Simulation summary

Q: What does PBEsol + dilute-defect thermodynamics give for Zr vacancy in ZrAl (space group Cmcm) (remark: the same calculation in r2SCAN missed its lab check on diffusion in compounds)?
A: The effective defect formation energy E_f,eff from the local Arrhenius slope of concentration at 300 °C, stoichiometric compound is 2.97 eV, the effective defect formation energy E_f,eff from the local Arrhenius slope of concentration at 300 °C, off-stoichiometric with 0.2 at.% excess Al is 2.39 eV and the effective defect formation energy E_f,eff from the local Arrhenius slope of concentration at 300 °C, off-stoichiometric with 0.2 at.% excess Zr is 3.55 eV.

Task: estimate the PBEsol + dilute-defect thermodynamics result for a native aluminum interstitial in Os2Al3 (space group I4/mmm) (near-⟨010⟩ Al-Al split interstitial on the Al site) (remark: not checked against measurements; uses lower magnetic states in which it wasn't relaxed).
Answer: effective defect formation energy E_f,eff from the local Arrhenius slope of concentration at 300 °C, stoichiometric compound 5.13 eV, effective defect formation energy E_f,eff from the local Arrhenius slope of concentration at 300 °C, off-stoichiometric with 0.2 at.% excess Al 4.59 eV and effective defect formation energy E_f,eff from the local Arrhenius slope of concentration at 300 °C, off-stoichiometric with 0.2 at.% excess Os 5.68 eV

Q: What does PBEsol + dilute-defect thermodynamics give for a native aluminum interstitial in Al3Lu (space group Pm-3m) (most stable open-site configuration found, dumbbells excluded) (remark: not checked against measurements)?
A: The effective defect formation energy E_f,eff from the local Arrhenius slope of concentration at 300 °C, stoichiometric compound is 2.12 eV, the effective defect formation energy E_f,eff from the local Arrhenius slope of concentration at 300 °C, off-stoichiometric with 0.2 at.% excess Al is 1.72 eV and the effective defect formation energy E_f,eff from the local Arrhenius slope of concentration at 300 °C, off-stoichiometric with 0.2 at.% excess Lu is 2.64 eV.

Task: estimate the RPBE + dilute-defect thermodynamics result for a native silicon interstitial in ZrSi (space group Cmcm) (most stable open-site configuration found, dumbbells excluded) (remark: not checked against measurements).
Answer: effective defect formation energy E_f,eff from the local Arrhenius slope of concentration at 300 °C, stoichiometric compound 4.35 eV, effective defect formation energy E_f,eff from the local Arrhenius slope of concentration at 300 °C, off-stoichiometric with 0.2 at.% excess Si 2.91 eV and effective defect formation energy E_f,eff from the local Arrhenius slope of concentration at 300 °C, off-stoichiometric with 0.2 at.% excess Zr 6.45 eV